Calculated properties

## amorphous-phase InGaZnO4, O atom (bonded to 1 In, 1 Ga and 1 Zn; 3.53 Å from the defect) at interstitial H (charge -1; as a hydroxyl; nearest metals In at 2.6 Å, Zn at 2.6 Å, Ga at 2.7 Å, Ga at 2.8 Å and In at 3.0 Å)
HSE06 on r²SCAN geometries results
remark: such values missed their lab check; a learned potential made the glass; metals trap two of the electrons, and in HSE06 such forms are almost never as stable as charge +1; includes a lasting rearrangement of the glass
electric quadrupole coupling constant C_Q of the O-17 nucleus: 6.03 MHz